Computed values

PET-MAD-S 1.6 (machine-learned potential) run on MgPbSeTe (R3m), (11-20) surface, 4.3 Å film finished: surface energy = 0.20 J/m²
GGA-PBEsol run on rhombohedral intermetallic AuAg3 (R-3m) finished: formation energy = -0.02 eV per atom
optB88-vdW run on orthorhombic titanium molybdenum rhenium sulfide TiMo2ReS8 (Pmm2) finished: density of states within about 0.4 eV of the Fermi level = 0.452 states/eV per atom
HSE run on monoclinic Bi4SeS4Te (Cm) (remark: doubtful: it includes the strain energy of another functional's geometry) finished: energy of mixing from Bi4Se5Te and Bi4S5Te in the C2/m structure = 2.607 meV/atom
GGA-PBE run on magnesium zinc chloride Mg2ZnCl6, bromine-on-chlorine substitution (Br_Cl) (next to 1 Mg and 2 Zn) in a sheet, 1 out of 18 finished: ionization potential = 7.79 eV
PBE+D3(BJ) run on SeS2 (C2), neutral Li interstitial, 24-atom cell, Se-rich finished: formation energy = -0.76 eV
DFT-LDA run on rhombohedral Sb, (0001) surface, 18.4 Å thick layer finished: density of states within about 0.2 eV of the Fermi level = 0.104 states/eV per atom
GGA-PBE run on rhombohedral In2PSb (R3m), sulfur-on-phosphorus substitution (S_P), 14.3% S-doped finished: density of states within about 0.4 eV of the Fermi level = 0.121 states/eV per atom
DFT-LDA run on CuGaS2 (R-3m), neutral Cu vacancy, 28-atom cell, from the pure elements (remark: doubtful: it includes the strain energy of another functional's geometry) finished: formation energy = 0.10 eV
PW91 run on Au3NbSe4 (P-43m) (remark: doubtful: it includes the strain energy of another functional's geometry) finished: formation energy = -0.37 eV per atom
WC run on zincblende SiGe (F-43m) finished: bulk modulus = 82 GPa
GGA-PBEsol run on In4Te2SeS, freestanding sheet finished: calculated band gap = 1.30 eV